Task: estimate the optB88-vdW result for a neutral sulfur-on-selenium antisite (SSe) (next to 3 Hf) in trigonal HfS₂Se₂Ta (space group P3m1) (calculated in a cell of 24 atoms).
Answer: density of states within about 0.4 eV of the Fermi energy 0.353 states/eV per atom

Q: What does HSE give for Mo<sub>Ti</sub> in TiS (space group P-6m2) (1 out of 18)?
A: The density of states within about 0.4 eV of the Fermi energy is 0.223 states/eV per atom.

Task: estimate the r²SCAN result for Ni6Si7Ge (space group Pm).
Answer: density of states within about 0.4 eV of the Fermi energy 0.308 states/eV per atom and ΔH<sub>mix</sub> relative to Ni<sub>3</sub>Si<sub>4</sub> (R-3m) and Ni<sub>3</sub>Ge<sub>4</sub> (R-3m) 19.38 meV/atom

Q: What does OFR2 give for neutral Vac<sub>Mo</sub> in NbMoNi<sub>2</sub>Al<sub>4</sub> (space group P-4m2) (32-site supercell)?
A: The density of states within about 0.4 eV of the Fermi energy is 0.822 states/eV per atom.